Q: What does HSE06 give for Pt<sub>5</sub>Al (space group P4/mmm)?
A: The density of states within about 0.4 eV of the Fermi level is 0.729 states/eV per atom.

Task: estimate the r2SCAN result for a sheet of HfPbS2Te2.
Answer: density of states within about 0.4 eV of the Fermi level 0.450 states/eV per atom

Q: What does LDA give for the neutral S<sub>Se</sub> defect (site 2 of 6) in NbMo<sub>3</sub>S<sub>2</sub>Se<sub>6</sub> (space group Cm) (24-atom supercell)?
A: The density of states within about 0.4 eV of the Fermi level is 0.319 states/eV per atom.

Q: What does HSE06 give for the neutral Au<sub>Pt</sub> defect (site 1 of 3) in Pt<sub>5</sub>AuZn<sub>2</sub> (space group Pbam) (32-atom supercell)?
A: The density of states within about 0.4 eV of the Fermi level is 0.559 states/eV per atom.

Task: estimate the r2SCAN result for the neutral Vac<sub>Ba</sub> defect in Ba<sub>2</sub>Sr<sub>7</sub> (space group P-3m1) (36-atom supercell).
Answer: density of states within about 0.4 eV of the Fermi level 1.446 states/eV per atom

Q: What does PBEsol give for the neutral B<sub>Rh</sub> defect (site 3 of 4) in Rh<sub>4</sub>Cu<sub>2</sub>B<sub>3</sub> (space group Amm2) (36-atom supercell)?
A: The density of states within about 0.4 eV of the Fermi level is 0.329 states/eV per atom.

Q: What does r2SCAN give for the Pb<sub>Al</sub> defect in Ta<sub>4</sub>AlC<sub>3</sub> MAX phase (x_Pb = 12.5%)?
A: The density of states within about 0.4 eV of the Fermi level is 0.317 states/eV per atom.

Q: What does LAK give for Sc<sub>4</sub>SbTeSeS (space group P2/m)?
A: The density of states within about 0.4 eV of the Fermi level is 0.480 states/eV per atom.

Task: estimate the HSE06 result for the Au<sub>Zn</sub> defect (14-fold site) in PdNiZn<sub>5</sub> (space group P4/mmm) (1/20 substitution).
Answer: density of states within about 0.4 eV of the Fermi level 0.291 states/eV per atom

Q: What does PBEsol give for the Mg<sub>Zn</sub> defect in LaZnIn (space group P6<sub>3</sub>mc) (1/8 substitution)?
A: The density of states within about 0.4 eV of the Fermi level is 0.449 states/eV per atom.

Q: What does HSE12 give for the neutral Vac<sub>In</sub> defect (next to 1 Hg and 5 Te) in In<sub>4</sub>HgTe<sub>3</sub> (space group P2/c) (32-atom supercell)?
A: The density of states within about 0.4 eV of the Fermi level is 0.298 states/eV per atom.

Q: What does PBEsol give for the Pd<sub>Ta</sub> defect in tantalum disilicide (space group P3<sub>2</sub>12) (1/9 substitution) (remark: doubtful: the average over energy may be far from the value at the Fermi level itself, and can even change the other way)?
A: The density of states within about 0.4 eV of the Fermi level is 0.304 states/eV per atom.